Simulation summary

formula & space group & system & functional & remark & E_f [eV] \\
\hline
ZnHfSb2 & No. 160 & neutral Cu interstitial (Cu_i), 28-atom supercell, referenced to the pure elements & GGA-PBE & - & -1.12 \\
Ge3Br2I4 & P-3m1 & neutral Ge vacancy (next to 6 Br), 36-atom cell, from the pure elements & MACE-MPA-0 (machine-learned potential) & doubtful: it includes the strain energy of another functional's geometry & 1.42 \\
hcp lithium metal & No. 194 & neutral interstitial Li (Li_i), 48-atom supercell, referenced to the pure elements & MEAM (force field) & - & 0.77 \\
hexagonal graphite (carbon) & - & neutral O interstitial (O_i), 36-atom supercell, referenced to the pure elements & GGA-PBEsol & doubtful: it includes the strain energy of another functional's geometry & 2.34 \\